Computed values

Crystal & Space group & Case & Method & Remark & Result \\
\hline
the Σ53 (6-41)[11-2] symmetric tilt grain boundary in CsCl-type RhAl & - & - & r2SCAN & - & r$_{void}$,max (void center to nearest nucleus) 2.25 Å \\
aluminium & Fm$\bar{3}$m, No. 225 & freestanding 1.15-nm-thick (111)-oriented thin film, 5 atomic layers, with 7.3 N atoms/nm² adsorbed in an ordered layer on the top face, 300 K, current along [10-1] & RPBE on rescaled r2SCAN geometries & not checked against measurements & ballistic electrical conductance per unit transverse length 11.1 G₀/nm; G$_{ballistic}$/A 0.735 ×10¹⁵ S/m²; conductance per unit cross section relative to bulk in the ballistic limit 0.509; bulk-normalized conductivity (CRTA, same τ as bulk) 0.285; G$_{bal}$/G$_{bal}$,clean along the same crystal direction 0.548 \\
W_In with added H near the a-Al$_{2}$O$_{3}$/a-In$_{3}$GaZn$_{2}$O$_{8}$ interface & - & 6.5 Å into the amorphous In3GaZn2O8 from interface 1 & HISS & one site in one model; not checked against measurements & passivation energy with respect to molecular H$_{2}$ for E$_{F}$ at midgap of amorphous In$_{3}$GaZn$_{2}$O$_{8}$ (exothermic < 0) -1.27 eV \\
(001)-(2×1) surface of Si$_{0.75}$Ge$_{0.25}$ strained to silicon (−1.0%), hydrogen-terminated away from the reaction site & - & reaction SiH2Cl2(g) → SiH2Cl* + Cl* (dissociative adsorption) at the two atoms of one dimer (bare Si and bare Si), 2.36 nm² cell & transition-state theory on rev-vdW-DF2//r2SCAN+rVV10 & r2SCAN+rVV10 missed its lab check on barriers; one random arrangement of the alloy & log10 k$_{ads}$→TS (k in s⁻¹) at 800 °C 11.3; log10 k$_{ads}$→TS (k in s⁻¹) at 1000 °C 11.4 \\
am-InGaZnO$_{4}$ & - & O atom (neighbours Ga at 1.78 Å (which has 4 O), In at 2.07 Å (6 O), In at 2.36 Å (6 O); 2.98 Å from the defect) at an O vacancy holding two H (charge 0; as two H on metals; the missing O was bonded to 2 In and 1 Zn; nearest metals In at 2.0 Å, In at 2.4 Å, Zn at 3.2 Å, Ga at 3.3 Å and Ga at 3.6 Å) & LAK ΔSCF on r2SCAN geometries & not checked against measurements; a learned potential made the glass & O 1s core-level binding energy shift relative to the O average in the defect-free film -0.41 eV \\
180° domain wall of (010) orientation in ZrO$_{2}$ in its polar orthorhombic Pca2_1 structure & - & with the tetragonal pattern kept and the polar layers shifted by half a cell, strained across the polar axis by -3% along a and 0% along b & HSE06 on r2SCAN+rVV10 geometries & not checked against measurements & wall energy 233.8 mJ/m²; barrier for rigid one-step wall motion, O staying in its cation tetrahedron 30.7 mJ/m² \\
fluorinated rutile SnO2(110), with 4.7 terminal F and 4.7 bridging F per nm² & - & 1.29 nm² cell & r2SCAN+rVV10 & sensitive to the slab's thickness & valence band maximum of the slab's upper half relative to vacuum -9.94 eV; lowest unoccupied state in the upper half of the slab, referenced to the vacuum level -7.77 eV \\
an isolated pair of neutral K and Hg atoms & - & lowest electronic state found, head-on collision, by centre-of-mass energy & scalar-relativistic LDA & not checked against measurements & minimum approach distance at an energy of 1 eV 2.434 Å; minimum approach distance at an energy of 3 eV 2.131 Å; minimum approach distance at an energy of 10 eV 1.753 Å; minimum approach distance at an energy of 30 eV 1.436 Å; minimum approach distance at an energy of 100 eV 1.122 Å; minimum approach distance at an energy of 300 eV 0.868 Å \\
short-circuited Ru(0001)/ZrO$_{2}$(001)/Ru(0001) capacitor with a monoclinic (P21/c) film & - & 8 cation planes thick, clamped to the polar phase's lattice, twofold axis a along the polar phase's long axis, hcp Ru strained to fit the film, abrupt single-domain model & RPBE on r2SCAN+rVV10 geometries & the same calculation in HSE06 missed its lab check; the electrode is strained by up to 5.5% & electron injection barrier (average of top and bottom contacts) 0.99 eV; average p-type Schottky barrier height of the two interfaces 2.76 eV \\
gas-phase dissociation Te(NHMe)2 → Te(NHMe) + NHMe & - & - & B2GP-PLYP-D3(BJ)//ωB97X-D3(BJ) & not checked against measurements & bond strength (BDE, 0 K) 2.01 eV \\
bare MgO(100) & - & O atom (bonded to H and C) of intact adsorbed acetic acid, coverage 0.71 per nm² & HSE06 ΔSCF on r2SCAN+rVV10 geometries & not checked against measurements; at best metastable, as a reacted form is lower; less sure, as electrons probably drifted into a level that the hole pulls down & O 1s BE shift (ref. O bound to H and C in AcOH gas) -0.05 eV \\
amorphous Si$_{3}$N$_{4}$ film surface with NH$_{2}$ and NH site densities of 4.3 and 4.3 nm⁻², respectively & - & reaction N-H* + HfCp(OMe)3 → N-Hf(C5H5)(OMe)2* + MeOH (HfCp(OMe)3 = (cyclopentadienyl)trimethoxohafnium), 1.16 nm² cell & r2SCAN+rVV10 & one patch of a glass that a learned potential made; the slab has a lower form & QTAIM charge of the reacting N atom at the transition state -1.76 e; QTAIM charge of the reacting H atom at the transition state 0.57 e; QTAIM charge of the reacting Hf atom at the transition state 2.55 e; QTAIM charge of the reacting O atom at the transition state -1.23 e \\